Relaxed structures from a DFT study of a neutral S atom on Si's site in H-covered Si(111)

They can include metastable forms and reference structures, such as a clean host or a free molecule. Learned potentials proposed many of the starting structures, and made any amorphous part.

A slab (H18SSi107), relaxed in r2SCAN+rVV10 with the first 27 atoms held:
126
Lattice="11.5311 0 0 -5.7655 9.9862 0 0 0 32.5" pbc="T T F"
H 0 2.219 6
H 3.844 2.219 6
H 7.687 2.219 6
H -1.922 5.548 6
H 1.922 5.548 6
H 5.766 5.548 6
H -3.844 8.877 6
H 0 8.877 6
H 3.844 8.877 6
Si 0 2.219 7.49
Si 3.844 2.219 7.49
Si 7.687 2.219 7.49
Si -1.922 5.548 7.49
Si 1.922 5.548 7.49
Si 5.766 5.548 7.49
Si -3.844 8.877 7.49
Si 0 8.877 7.49
Si 3.844 8.877 7.49
Si 1.922 1.11 8.275
Si 5.766 1.11 8.275
Si 9.609 1.11 8.275
Si 0 4.438 8.275
Si 3.844 4.438 8.275
Si 7.687 4.438 8.275
Si -1.922 7.767 8.275
Si 1.922 7.767 8.275
Si 5.766 7.767 8.275
Si 1.923 1.109 10.625
Si 5.767 1.109 10.623
Si 9.609 1.11 10.623
Si 0.001 4.438 10.625
Si 3.844 4.438 10.625
Si 7.688 4.437 10.623
Si -1.92 7.766 10.625
Si 1.923 7.766 10.625
Si 5.766 7.766 10.625
Si 0 0 11.408
Si 3.847 0 11.407
Si 7.689 -0.001 11.409
Si -1.92 3.328 11.409
Si 1.923 3.328 11.412
Si 5.767 3.328 11.409
Si -3.842 6.655 11.408
Si 0.002 6.656 11.412
Si 3.845 6.656 11.412
Si 0 0 13.76
Si 3.849 0 13.76
Si -1.919 3.327 13.763
Si 1.925 3.327 13.766
Si 5.769 3.327 13.763
Si -3.841 6.653 13.76
Si 0.003 6.656 13.766
Si 3.846 6.656 13.766
Si 1.925 9.985 13.763
Si 0.003 2.218 14.55
Si 3.849 2.218 14.549
Si 7.691 2.217 14.548
Si -1.918 5.545 14.549
Si 5.769 5.544 14.549
Si -3.84 8.875 14.528
Si 0.005 8.875 14.549
Si 3.846 8.875 14.55
Si 1.926 5.546 14.552
Si 0.004 2.217 16.904
Si 3.851 2.216 16.903
Si 7.693 2.216 16.902
Si -1.917 5.544 16.903
Si 1.927 5.545 16.909
Si 5.772 5.543 16.903
Si -3.839 8.874 16.873
Si 0.006 8.875 16.903
Si 3.848 8.874 16.904
Si 1.929 1.097 17.67
Si 5.773 1.107 17.689
Si 9.614 1.107 17.69
Si 0.006 4.435 17.692
Si 3.85 4.435 17.691
Si 7.694 4.433 17.689
Si -1.924 7.768 17.67
Si 1.928 7.764 17.691
Si 5.78 7.768 17.67
Si 1.932 1.082 20.021
Si 5.776 1.105 20.044
Si 9.616 1.106 20.045
Si 0.008 4.434 20.048
Si 3.855 4.432 20.047
Si 7.696 4.432 20.044
Si -1.927 7.77 20.023
Si 1.93 7.763 20.048
Si 5.795 7.772 20.021
Si -1.914 3.322 20.833
Si 1.931 3.293 20.784
Si 5.779 3.321 20.834
Si -3.831 6.648 20.826
Si -0.014 6.666 20.796
Si 3.879 6.667 20.784
Si -5.758 9.982 20.825
Si -1.908 9.98 20.826
Si 1.932 9.982 20.833
Si 1.931 3.125 23.109
Si -0.167 6.754 23.115
Si 4.024 6.751 23.109
Si 7.692 -0.001 23.187
Si -1.919 3.325 23.187
Si 5.778 3.322 23.187
Si -3.831 6.651 23.176
Si -5.754 9.979 23.175
Si -1.91 9.978 23.176
S 1.999 5.504 23.445
Si -3.832 8.87 23.948
Si -0.008 2.204 23.953
Si 3.867 2.197 23.953
Si 7.697 2.214 23.953
Si -1.926 5.538 23.956
Si 5.796 5.539 23.953
Si 0.006 8.886 23.956
Si 3.853 8.891 23.953
H 1.984 5.512 24.788
H 0.044 2.208 25.447
H 3.818 2.207 25.448
H 7.699 2.213 25.449
H 5.763 5.576 25.448
H 3.875 8.844 25.447
H -3.835 8.872 25.445
H -1.906 5.569 25.451
H -0.01 8.852 25.451

A slab (H18SSi107), relaxed in r2SCAN+rVV10 with the first 27 atoms held:
126
Lattice="11.5311 0 0 -5.7655 9.9862 0 0 0 32.5" pbc="T T F"
H 0 2.219 6
H 3.844 2.219 6
H 7.687 2.219 6
H -1.922 5.548 6
H 1.922 5.548 6
H 5.766 5.548 6
H -3.844 8.877 6
H 0 8.877 6
H 3.844 8.877 6
Si 0 2.219 7.49
Si 3.844 2.219 7.49
Si 7.687 2.219 7.49
Si -1.922 5.548 7.49
Si 1.922 5.548 7.49
Si 5.766 5.548 7.49
Si -3.844 8.877 7.49
Si 0 8.877 7.49
Si 3.844 8.877 7.49
Si 1.922 1.11 8.275
Si 5.766 1.11 8.275
Si 9.609 1.11 8.275
Si 0 4.438 8.275
Si 3.844 4.438 8.275
Si 7.687 4.438 8.275
Si -1.922 7.767 8.275
Si 1.922 7.767 8.275
Si 5.766 7.767 8.275
Si 1.924 1.109 10.624
Si 5.768 1.108 10.623
Si 9.611 1.108 10.623
Si 0.002 4.437 10.625
Si 3.846 4.437 10.624
Si 7.689 4.437 10.625
Si -1.92 7.766 10.625
Si 1.924 7.766 10.623
Si 5.767 7.766 10.624
Si -1.918 3.327 11.409
Si 1.925 3.327 11.41
Si 5.768 3.326 11.409
Si -3.842 6.656 11.41
Si 0.004 6.656 11.409
Si 3.846 6.655 11.408
Si -5.763 9.985 11.408
Si -1.918 9.985 11.409
Si 1.925 9.984 11.407
Si -1.915 3.324 13.762
Si 1.929 3.325 13.764
Si 5.771 3.324 13.762
Si -3.839 6.655 13.764
Si 0.007 6.653 13.763
Si 3.849 6.653 13.761
Si -5.759 9.984 13.761
Si -1.915 9.984 13.762
Si 1.929 9.982 13.76
Si 0.009 2.215 14.548
Si 3.851 2.215 14.55
Si 7.695 2.213 14.544
Si -1.914 5.544 14.541
Si 1.93 5.543 14.548
Si 5.771 5.542 14.544
Si -3.836 8.875 14.543
Si 0.009 8.873 14.544
Si 3.851 8.872 14.543
Si 0.012 2.212 16.904
Si 3.856 2.212 16.906
Si 7.699 2.211 16.897
Si -1.913 5.543 16.892
Si 1.934 5.541 16.904
Si 5.775 5.539 16.896
Si -3.832 8.873 16.896
Si 0.013 8.871 16.897
Si 3.856 8.869 16.895
Si 1.936 1.107 17.691
Si 5.781 1.101 17.683
Si 9.622 1.1 17.679
Si 0.013 4.431 17.68
Si 3.853 4.427 17.691
Si 7.7 4.431 17.67
Si -1.909 7.76 17.67
Si 1.937 7.761 17.679
Si 5.781 7.758 17.669
Si 5.787 1.097 20.035
Si 9.626 1.094 20.03
Si -0.01 4.444 20.037
Si 7.703 4.43 20.018
Si -1.907 7.758 20.018
Si 1.944 7.76 20.03
Si 5.79 7.753 20.016
Si 1.94 1.077 20.052
Si 3.881 4.438 20.052
Si 1.93 3.323 20.7
Si 5.796 3.315 20.816
Si 9.616 3.313 20.803
Si -3.821 6.645 20.81
Si 0.017 6.659 20.803
Si 3.874 6.657 20.806
Si -5.75 9.961 20.807
Si -1.895 9.966 20.817
Si 1.945 9.973 20.822
S 1.921 3.329 23.026
Si -1.905 3.321 23.147
Si 0.015 6.646 23.147
Si 3.896 6.648 23.149
Si -5.732 9.945 23.15
Si 5.812 3.324 23.163
Si -3.813 6.64 23.163
Si -1.895 9.948 23.163
Si 1.951 9.969 23.175
Si -0.005 2.172 23.815
Si 1.96 5.575 23.815
Si 3.946 2.16 23.862
Si 7.722 2.198 23.944
Si -1.891 5.53 23.927
Si 5.802 5.533 23.933
Si -3.813 8.853 23.933
Si 0.035 8.856 23.944
Si 3.87 8.86 23.943
H 0.325 2.368 25.257
H 3.587 2.367 25.295
H 1.956 5.192 25.257
H 7.731 2.22 25.439
H -1.877 5.522 25.422
H 5.79 5.534 25.429
H 0.021 8.838 25.439
H 3.891 8.848 25.438
H -3.82 8.863 25.429

A slab (H18SSi107, net moment 1 μB), relaxed in r2SCAN+rVV10 with the first 27 atoms held:
126
Lattice="11.5311 0 0 -5.7655 9.9862 0 0 0 32.5" pbc="T T F"
H 0 2.219 6
H 3.844 2.219 6
H 7.687 2.219 6
H -1.922 5.548 6
H 1.922 5.548 6
H 5.766 5.548 6
H -3.844 8.877 6
H 0 8.877 6
H 3.844 8.877 6
Si 0 2.219 7.49
Si 3.844 2.219 7.49
Si 7.687 2.219 7.49
Si -1.922 5.548 7.49
Si 1.922 5.548 7.49
Si 5.766 5.548 7.49
Si -3.844 8.877 7.49
Si 0 8.877 7.49
Si 3.844 8.877 7.49
Si 1.922 1.11 8.275
Si 5.766 1.11 8.275
Si 9.609 1.11 8.275
Si 0 4.438 8.275
Si 3.844 4.438 8.275
Si 7.687 4.438 8.275
Si -1.922 7.767 8.275
Si 1.922 7.767 8.275
Si 5.766 7.767 8.275
Si 1.924 1.109 10.624
Si 5.767 1.109 10.624
Si 9.61 1.109 10.624
Si 0.002 4.438 10.625
Si 3.845 4.437 10.624
Si 7.688 4.438 10.625
Si -1.921 7.767 10.626
Si 1.923 7.767 10.624
Si 5.766 7.767 10.623
Si 0.002 0 11.407
Si 3.846 0 11.41
Si -1.92 3.328 11.411
Si 1.924 3.328 11.41
Si 5.768 3.327 11.41
Si -3.844 6.658 11.411
Si 0.002 6.657 11.411
Si 3.845 6.656 11.407
Si 1.924 9.985 11.409
Si -1.917 3.326 13.764
Si 1.928 3.326 13.764
Si 5.77 3.325 13.764
Si -3.844 6.658 13.764
Si 0.005 6.655 13.764
Si 3.848 6.655 13.759
Si -5.76 9.985 13.76
Si -1.916 9.985 13.764
Si 1.928 9.983 13.762
Si 0.007 2.215 14.547
Si 7.693 2.215 14.548
Si -1.92 5.548 14.54
Si 1.93 5.545 14.547
Si 5.767 5.543 14.548
Si -3.838 8.879 14.548
Si 0.007 8.874 14.548
Si 3.851 8.873 14.544
Si 3.85 2.216 14.552
Si 0.01 2.211 16.901
Si 3.856 2.213 16.908
Si 7.698 2.211 16.902
Si -1.924 5.549 16.89
Si 1.934 5.544 16.9
Si 5.77 5.541 16.902
Si -3.835 8.877 16.902
Si 0.013 8.872 16.902
Si 3.857 8.869 16.896
Si 1.936 1.111 17.698
Si 5.78 1.102 17.69
Si 9.622 1.098 17.68
Si 0.004 4.437 17.652
Si 3.849 4.426 17.698
Si 7.694 4.431 17.677
Si -1.911 7.766 17.677
Si 1.938 7.762 17.68
Si 5.781 7.759 17.675
Si 5.793 1.094 20.044
Si 9.631 1.09 20.03
Si 7.694 4.427 20.028
Si -0.029 4.455 19.997
Si -1.908 7.767 20.028
Si 1.95 7.758 20.03
Si 5.795 7.75 20.023
Si 1.942 1.085 20.062
Si 3.874 4.433 20.063
Si 1.899 3.341 20.696
Si 5.792 3.305 20.838
Si 9.619 3.31 20.791
Si -3.816 6.642 20.818
Si 0.021 6.658 20.792
Si 3.879 6.653 20.807
Si -5.744 9.957 20.807
Si -1.888 9.975 20.838
Si 1.954 9.968 20.824
S 1.855 3.365 22.956
Si -1.873 3.318 23.133
Si 0.033 6.619 23.134
Si 3.91 6.626 23.149
Si -5.705 9.943 23.149
Si 5.866 3.308 23.192
Si -3.802 6.633 23.17
Si -1.853 9.909 23.192
Si 1.974 9.955 23.176
Si 0.057 2.199 23.771
Si 1.968 5.508 23.772
Si 7.78 2.184 23.944
Si -1.873 5.519 23.925
Si 5.818 5.521 23.945
Si -3.794 8.844 23.945
Si 0.076 8.813 23.945
Si 3.896 8.846 23.936
Si 4.137 2.049 24.015
H 0.391 2.398 25.212
H 1.962 5.12 25.213
H 7.801 2.205 25.439
H 3.674 2.316 25.404
H -1.852 5.506 25.42
H 5.801 5.54 25.441
H 0.068 8.785 25.439
H 3.915 8.836 25.431
H -3.819 8.851 25.441

A slab (H18SSi107), relaxed in r2SCAN+rVV10 with the first 27 atoms held:
126
Lattice="11.5311 0 0 -5.7655 9.9862 0 0 0 32.5" pbc="T T F"
H 0 2.219 6
H 3.844 2.219 6
H 7.687 2.219 6
H -1.922 5.548 6
H 1.922 5.548 6
H 5.766 5.548 6
H -3.844 8.877 6
H 0 8.877 6
H 3.844 8.877 6
Si 0 2.219 7.49
Si 3.844 2.219 7.49
Si 7.687 2.219 7.49
Si -1.922 5.548 7.49
Si 1.922 5.548 7.49
Si 5.766 5.548 7.49
Si -3.844 8.877 7.49
Si 0 8.877 7.49
Si 3.844 8.877 7.49
Si 1.922 1.11 8.275
Si 5.766 1.11 8.275
Si 9.609 1.11 8.275
Si 0 4.438 8.275
Si 3.844 4.438 8.275
Si 7.687 4.438 8.275
Si -1.922 7.767 8.275
Si 1.922 7.767 8.275
Si 5.766 7.767 8.275
Si 1.924 1.109 10.625
Si 5.767 1.109 10.624
Si 9.611 1.109 10.624
Si 0.001 4.437 10.625
Si 3.845 4.437 10.625
Si 7.688 4.438 10.625
Si -1.922 7.766 10.625
Si 1.923 7.766 10.624
Si 5.764 7.768 10.623
Si 0.002 0 11.41
Si 3.846 -0.001 11.411
Si -1.92 3.327 11.409
Si 1.924 3.327 11.411
Si 5.767 3.327 11.411
Si 0.002 6.656 11.409
Si 3.845 6.656 11.41
Si 7.685 6.659 11.407
Si 1.925 9.985 11.407
Si -1.918 3.327 13.762
Si 1.926 3.326 13.766
Si 5.77 3.325 13.765
Si 0.004 6.655 13.762
Si 3.847 6.654 13.763
Si 7.685 6.659 13.76
Si -5.761 9.985 13.763
Si -1.916 9.984 13.765
Si 1.928 9.983 13.76
Si 0.006 2.216 14.549
Si 7.694 2.214 14.546
Si -1.923 5.548 14.535
Si 1.927 5.544 14.549
Si 5.768 5.543 14.549
Si -3.838 8.877 14.549
Si 0.008 8.873 14.546
Si 3.85 8.873 14.545
Si 3.848 2.216 14.553
Si 0.011 2.215 16.903
Si 3.855 2.212 16.909
Si 7.7 2.211 16.898
Si -1.918 5.545 16.888
Si 1.931 5.54 16.903
Si 5.772 5.538 16.908
Si -3.832 8.875 16.908
Si 0.013 8.87 16.898
Si 3.855 8.87 16.899
Si 1.933 1.111 17.695
Si 5.782 1.1 17.686
Si 9.622 1.1 17.684
Si 0.003 4.436 17.667
Si 3.848 4.428 17.695
Si 7.701 4.429 17.677
Si -1.907 7.76 17.677
Si 1.936 7.76 17.684
Si 5.779 7.76 17.679
Si 1.942 0.973 20.037
Si 5.791 1.095 20.037
Si 9.625 1.097 20.036
Si 7.706 4.43 20.023
Si -0.144 4.521 19.98
Si 3.973 4.489 20.036
Si -1.905 7.755 20.023
Si 1.94 7.76 20.036
Si 5.79 7.753 20.025
S 2.019 3.272 20.753
Si 5.808 3.308 20.828
Si 9.611 3.31 20.815
Si -3.82 6.644 20.82
Si 0.017 6.665 20.815
Si 3.866 6.666 20.827
Si -1.883 9.96 20.828
Si 1.946 9.972 20.823
Si 5.769 9.963 20.827
Si 1.99 3.289 23.028
Si -1.894 3.316 23.156
Si 5.821 3.314 23.172
Si -3.811 6.639 23.172
Si 0.025 6.64 23.156
Si 3.888 6.65 23.169
Si -1.882 9.945 23.172
Si -5.737 9.951 23.17
Si 1.955 9.967 23.174
Si 0.063 2.211 23.81
Si 1.96 5.497 23.81
Si 3.885 2.195 23.852
Si 7.733 2.195 23.944
Si -1.887 5.528 23.931
Si 5.801 5.53 23.938
Si 0.044 8.848 23.944
Si -3.81 8.854 23.938
Si 3.871 8.86 23.949
H 0.227 2.315 25.295
H 3.738 2.28 25.339
H 1.952 5.303 25.295
H 7.737 2.2 25.44
H -1.876 5.521 25.426
H 5.792 5.528 25.433
H 0.041 8.843 25.44
H -3.813 8.863 25.433
H 3.872 8.86 25.444

A slab (H18SSi107, net moment 1 μB), relaxed in r2SCAN+rVV10 with the first 27 atoms held:
126
Lattice="11.5311 0 0 -5.7655 9.9862 0 0 0 32.5" pbc="T T F"
H 0 2.219 6
H 3.844 2.219 6
H 7.687 2.219 6
H -1.922 5.548 6
H 1.922 5.548 6
H 5.766 5.548 6
H -3.844 8.877 6
H 0 8.877 6
H 3.844 8.877 6
Si 0 2.219 7.49
Si 3.844 2.219 7.49
Si 7.687 2.219 7.49
Si -1.922 5.548 7.49
Si 1.922 5.548 7.49
Si 5.766 5.548 7.49
Si -3.844 8.877 7.49
Si 0 8.877 7.49
Si 3.844 8.877 7.49
Si 1.922 1.11 8.275
Si 5.766 1.11 8.275
Si 9.609 1.11 8.275
Si 0 4.438 8.275
Si 3.844 4.438 8.275
Si 7.687 4.438 8.275
Si -1.922 7.767 8.275
Si 1.922 7.767 8.275
Si 5.766 7.767 8.275
Si 1.925 1.109 10.624
Si 5.768 1.108 10.625
Si 9.612 1.109 10.623
Si 0.002 4.437 10.625
Si 3.846 4.436 10.624
Si 7.688 4.438 10.626
Si -1.921 7.766 10.626
Si 1.924 7.765 10.623
Si 5.764 7.768 10.622
Si 0.003 -0.001 11.409
Si -1.919 3.327 11.409
Si 1.925 3.327 11.411
Si 5.768 3.326 11.412
Si 0.003 6.656 11.409
Si 3.846 6.655 11.409
Si 7.684 6.659 11.407
Si -1.919 9.985 11.412
Si 1.926 9.984 11.408
Si -1.917 3.327 13.762
Si 1.928 3.325 13.765
Si 5.771 3.323 13.767
Si 0.004 6.654 13.762
Si 3.848 6.653 13.762
Si 7.68 6.662 13.761
Si -5.759 9.984 13.762
Si -1.914 9.984 13.767
Si 1.93 9.981 13.761
Si 0.008 2.215 14.548
Si 7.697 2.212 14.545
Si 1.929 5.543 14.548
Si -1.928 5.551 14.525
Si 0.01 8.872 14.545
Si 3.853 8.871 14.545
Si 3.849 2.216 14.555
Si 5.766 5.54 14.555
Si -3.837 8.88 14.555
Si 0.013 2.212 16.903
Si 3.863 2.208 16.912
Si 7.706 2.207 16.898
Si -1.919 5.547 16.873
Si 1.935 5.54 16.903
Si 5.775 5.531 16.914
Si -3.824 8.877 16.914
Si 0.02 8.866 16.898
Si 3.864 8.865 16.898
Si 0 4.438 17.644
Si 1.938 1.113 17.702
Si 5.79 1.096 17.684
Si 9.63 1.094 17.681
Si 3.848 4.422 17.702
Si 7.708 4.424 17.676
Si -1.9 7.756 17.676
Si 1.946 7.757 17.681
Si 5.788 7.754 17.681
Si -0.17 4.536 19.943
Si 5.802 1.088 20.036
Si 9.639 1.089 20.031
Si 7.715 4.423 20.023
Si 5.805 7.744 20.026
Si -1.894 7.751 20.023
Si 1.955 7.752 20.03
Si 1.956 0.985 20.054
Si 3.969 4.47 20.055
S 2.142 3.204 20.793
Si 5.826 3.299 20.829
Si 9.618 3.302 20.808
Si -3.803 6.635 20.818
Si 0.028 6.663 20.808
Si 3.879 6.658 20.827
Si -1.866 9.949 20.829
Si -5.748 9.956 20.826
Si 1.962 9.963 20.82
Si 2.052 3.255 23.034
Si -1.859 3.304 23.149
Si 0.052 6.616 23.149
Si 5.853 3.301 23.176
Si -3.786 6.625 23.17
Si 3.916 6.637 23.168
Si -5.712 9.935 23.168
Si -1.854 9.925 23.175
Si 1.98 9.953 23.17
Si 0.102 2.197 23.797
Si 1.992 5.472 23.798
Si 3.937 2.165 23.884
Si 7.771 2.181 23.939
Si -1.861 5.513 23.928
Si 5.829 5.517 23.937
Si -3.785 8.838 23.936
Si 0.075 8.824 23.939
Si 3.896 8.847 23.946
H 0.278 2.31 25.28
H 1.982 5.263 25.28
H 3.804 2.241 25.372
H 7.773 2.186 25.435
H -1.851 5.507 25.423
H 5.819 5.519 25.433
H -3.791 8.845 25.432
H 0.072 8.819 25.435
H 3.894 8.848 25.441

A slab (H18SSi107), relaxed in r2SCAN+rVV10 with the first 27 atoms held:
126
Lattice="11.5311 0 0 -5.7655 9.9862 0 0 0 32.5" pbc="T T F"
H 0 2.219 6
H 3.844 2.219 6
H 7.687 2.219 6
H -1.922 5.548 6
H 1.922 5.548 6
H 5.766 5.548 6
H -3.844 8.877 6
H 0 8.877 6
H 3.844 8.877 6
Si 0 2.219 7.49
Si 3.844 2.219 7.49
Si 7.687 2.219 7.49
Si -1.922 5.548 7.49
Si 1.922 5.548 7.49
Si 5.766 5.548 7.49
Si -3.844 8.877 7.49
Si 0 8.877 7.49
Si 3.844 8.877 7.49
Si 1.922 1.11 8.275
Si 5.766 1.11 8.275
Si 9.609 1.11 8.275
Si 0 4.438 8.275
Si 3.844 4.438 8.275
Si 7.687 4.438 8.275
Si -1.922 7.767 8.275
Si 1.922 7.767 8.275
Si 5.766 7.767 8.275
Si 1.923 1.11 10.624
Si 5.766 1.109 10.624
Si 9.611 1.109 10.625
Si 0.001 4.438 10.625
Si 3.844 4.437 10.624
Si 7.688 4.438 10.625
Si -1.921 7.766 10.625
Si 1.923 7.766 10.625
Si 5.767 7.767 10.622
Si 0.002 -0.001 11.408
Si 3.845 -0.001 11.41
Si 7.689 -0.001 11.409
Si -1.92 3.328 11.412
Si 1.923 3.328 11.413
Si 5.767 3.328 11.41
Si -3.843 6.657 11.408
Si 0.001 6.656 11.412
Si 3.846 6.656 11.407
Si 0.001 0.001 13.761
Si 3.845 -0.001 13.763
Si -1.921 3.329 13.767
Si 1.92 3.329 13.768
Si 5.767 3.327 13.763
Si -3.844 6.657 13.76
Si 0 6.656 13.767
Si 3.845 6.657 13.76
Si 1.924 9.985 13.763
Si 3.844 2.219 14.546
Si 7.689 2.217 14.546
Si 5.767 5.547 14.543
Si -3.842 8.876 14.543
Si 0.002 8.875 14.546
Si 3.847 8.875 14.543
Si 0 2.221 14.555
Si -1.92 5.546 14.551
Si 1.921 5.547 14.553
Si 0.002 2.207 16.91
Si 3.847 2.217 16.898
Si 7.692 2.216 16.899
Si 5.768 5.547 16.895
Si -1.931 5.553 16.905
Si 1.935 5.552 16.908
Si -3.843 8.875 16.895
Si 0.005 8.873 16.899
Si 3.85 8.874 16.893
Si 0.003 4.439 17.58
Si 1.926 1.104 17.683
Si 5.77 1.106 17.68
Si 9.614 1.101 17.681
Si 3.85 4.436 17.682
Si 7.687 4.436 17.682
Si -1.921 7.768 17.681
Si 1.932 7.767 17.68
Si 5.769 7.764 17.682
Si 1.918 1.103 20.03
Si 5.771 1.106 20.032
Si 9.621 1.094 20.027
Si 3.846 4.443 20.03
Si 7.691 4.439 20.03
Si -1.921 7.759 20.029
Si 1.94 7.761 20.026
Si 5.773 7.762 20.034
S -0.007 4.44 20.058
Si 5.769 3.323 20.82
Si -3.837 6.652 20.82
Si 0.017 6.746 20.845
Si 3.855 6.654 20.819
Si -5.759 9.976 20.819
Si -1.916 9.983 20.821
Si 1.926 9.981 20.818
Si 2.01 3.278 20.86
Si 9.529 3.263 20.853
Si -1.91 3.324 23.185
Si 1.922 3.327 23.19
Si 5.772 3.326 23.169
Si 0.009 6.643 23.178
Si -3.837 6.652 23.172
Si 3.852 6.654 23.171
Si -5.759 9.979 23.171
Si -1.918 9.979 23.169
Si 1.93 9.98 23.167
Si 0.007 2.208 23.945
Si 3.854 2.211 23.934
Si 7.691 2.212 23.933
Si -1.915 5.542 23.938
Si 1.933 5.545 23.942
Si 5.773 5.543 23.935
Si -3.838 8.87 23.935
Si 0.007 8.87 23.928
Si 3.85 8.871 23.934
H 0.007 2.201 25.44
H 3.862 2.206 25.431
H 7.678 2.206 25.43
H -1.913 5.547 25.434
H 5.773 5.546 25.431
H 1.935 5.551 25.438
H -3.839 8.869 25.431
H 0.005 8.872 25.425
H 3.853 8.869 25.43

A slab (H18SSi107), relaxed in r2SCAN+rVV10 with the first 27 atoms held:
126
Lattice="11.5311 0 0 -5.7655 9.9862 0 0 0 32.5" pbc="T T F"
H 0 2.219 6
H 3.844 2.219 6
H 7.687 2.219 6
H -1.922 5.548 6
H 1.922 5.548 6
H 5.766 5.548 6
H -3.844 8.877 6
H 0 8.877 6
H 3.844 8.877 6
Si 0 2.219 7.49
Si 3.844 2.219 7.49
Si 7.687 2.219 7.49
Si -1.922 5.548 7.49
Si 1.922 5.548 7.49
Si 5.766 5.548 7.49
Si -3.844 8.877 7.49
Si 0 8.877 7.49
Si 3.844 8.877 7.49
Si 1.922 1.11 8.275
Si 5.766 1.11 8.275
Si 9.609 1.11 8.275
Si 0 4.438 8.275
Si 3.844 4.438 8.275
Si 7.687 4.438 8.275
Si -1.922 7.767 8.275
Si 1.922 7.767 8.275
Si 5.766 7.767 8.275
Si 1.923 1.099 10.629
Si 5.768 1.108 10.622
Si 9.613 1.108 10.622
Si -0.011 4.445 10.627
Si 3.854 4.443 10.629
Si 7.688 4.439 10.621
Si -1.923 7.767 10.621
Si 1.925 7.765 10.622
Si 5.77 7.765 10.619
Si 1.92 3.33 11.317
Si 5.771 3.328 11.406
Si 9.607 3.328 11.405
Si -3.841 6.656 11.409
Si 0 6.66 11.405
Si 3.852 6.658 11.403
Si -5.762 9.979 11.403
Si -1.918 9.982 11.405
Si 1.926 9.984 11.405
S 1.915 3.333 13.749
Si 3.863 6.653 13.749
Si -5.752 9.972 13.749
Si -1.918 3.333 13.752
Si 5.772 3.336 13.752
Si -3.837 6.654 13.76
Si -0.002 6.652 13.752
Si -1.925 9.978 13.752
Si 1.927 9.984 13.755
Si 7.693 2.215 14.542
Si -1.916 5.545 14.543
Si 5.776 5.545 14.542
Si -3.836 8.869 14.542
Si 0.007 8.874 14.542
Si 3.849 8.874 14.54
Si -0.076 2.158 14.566
Si 3.943 2.162 14.581
Si 1.937 5.644 14.566
Si 0.018 2.219 16.898
Si 3.844 2.219 16.906
Si 7.695 2.218 16.893
Si -1.914 5.543 16.897
Si 1.931 5.533 16.898
Si 5.773 5.544 16.896
Si -3.837 8.872 16.896
Si 0.005 8.871 16.893
Si 3.853 8.871 16.891
Si 1.93 1.104 17.688
Si 5.774 1.104 17.676
Si 9.619 1.106 17.672
Si 0.01 4.433 17.685
Si 3.853 4.434 17.688
Si 7.696 4.435 17.682
Si -1.915 7.762 17.682
Si 1.93 7.759 17.672
Si 5.773 7.763 17.681
Si 1.931 1.103 20.039
Si 5.777 1.103 20.035
Si 9.617 1.104 20.033
Si 0.009 4.433 20.037
Si 3.854 4.433 20.039
Si 7.696 4.434 20.035
Si -1.914 7.761 20.035
Si 1.93 7.762 20.032
Si 5.775 7.762 20.034
Si -1.913 3.322 20.821
Si 1.931 3.323 20.822
Si 5.777 3.322 20.821
Si -3.835 6.652 20.822
Si 0.01 6.653 20.821
Si 3.853 6.654 20.821
Si -5.758 9.98 20.821
Si -1.911 9.98 20.821
Si 1.932 9.98 20.823
Si -1.912 3.322 23.173
Si 1.932 3.323 23.175
Si 5.776 3.322 23.173
Si -3.834 6.652 23.174
Si 0.01 6.652 23.173
Si 3.853 6.652 23.173
Si -5.756 9.98 23.173
Si -1.911 9.98 23.173
Si 1.933 9.98 23.176
Si 0.01 2.213 23.935
Si 3.855 2.213 23.935
Si 7.698 2.213 23.936
Si -1.911 5.541 23.935
Si 1.932 5.542 23.935
Si 5.776 5.541 23.935
Si -3.833 8.871 23.935
Si 0.011 8.87 23.936
Si 3.855 8.87 23.938
H 0.009 2.212 25.431
H 3.856 2.212 25.431
H 7.698 2.216 25.432
H -1.911 5.541 25.431
H 1.932 5.543 25.431
H 5.775 5.541 25.431
H -3.833 8.871 25.431
H 0.008 8.869 25.432
H 3.858 8.868 25.433
